First-principles data

Calculations on Ba_{Hf}–S_{O} in monoclinic HfO2 (charge 0, on the O site with 3 Hf at 2.04 to 2.14 Å) with r2SCAN meta-GGA (remark: such values missed their lab check, which had only other elements) yield a Hf 4f binding energy shift relative to defect-free bulk in the initial-state approximation (single atom 2.7 Å from the defect centre) of 0.31 eV, a Hf 4f binding energy shift relative to defect-free bulk in the initial-state approximation (single atom 2.9 Å from the defect centre) of 0.31 eV and a Hf 4f binding energy shift relative to defect-free bulk in the initial-state approximation (single atom 3.2 Å from the defect centre) of -0.12 eV.